Computed values

trigonal BaZnO2 in P3121 | r2SCAN | modulus of elasticity in shear: 36 GPa | Young's modulus E: 97 GPa
monoclinic Ta2Cr3B4 in C2/m | r2SCAN | modulus of elasticity in shear: 193 GPa | Young's modulus E: 459 GPa
hexagonal TcRu in P-6m2 | r2SCAN | modulus of elasticity in shear: 189.2 GPa | Young's modulus E: 477 GPa
cubic ThO2 in Fm-3m | r2SCAN | modulus of elasticity in shear: 94 GPa | Young's modulus E: 244 GPa [experimental value: shear modulus = 94.2 GPa (thorianite, fluorite type), Young's modulus = 250 GPa (298 K, isotropic average from single-crystal elastic constants)]
ZnIn2Se4 in I-4 | r2SCAN | modulus of elasticity in shear: 19 GPa | Young's modulus E: 49 GPa
orthorhombic CaTi2SnO6 in Pmm2 | r2SCAN | modulus of elasticity in shear: 48.5 GPa | Young's modulus E: 120 GPa
gunningite (ZnSO4·H2O) | r2SCAN+rVV10 | modulus of elasticity in shear: 26 GPa | Young's modulus E: 69 GPa
orthorhombic BaPdS2 in Cmcm | r2SCAN | modulus of elasticity in shear: 19 GPa | Young's modulus E: 50 GPa
tetragonal ThAl4C4 in I4/m | r2SCAN | modulus of elasticity in shear: 113 GPa | Young's modulus E: 279 GPa
monoclinic LiFeSi4O10 in P2/c | r2SCAN+U | modulus of elasticity in shear: 36 GPa | Young's modulus E: 85 GPa
rhombohedral ZnInPSe in R3m | r2SCAN+rVV10 | modulus of elasticity in shear: 30 GPa | Young's modulus E: 79 GPa
tetragonal DyScSb in P4/nmm | r2SCAN | modulus of elasticity in shear: 47 GPa | Young's modulus E: 117 GPa